compound, symmetry, method, energy relative to competing phases [meV/atom]
LuTe₃, #63, r2SCAN+rVV10, 30